Task: estimate the LDA result for MoC/HfO2 (1.8 nm)/SiO2 (0.7 nm) with 2 Al in the cap plane.
Answer: threshold voltage -0.0232 V, log10 of the gate leakage -2.50 A/cm², channel charge 11.5 10¹²/cm², effective work function 4.18 eV and work of separation 6.12 J/m²

Q: What does PBEsol give for Si: silicon with 1 B and 1 F added, and 3 Si removed, in charge state −1, structure cf848e?
A: The energy from the start is -0.56 eV.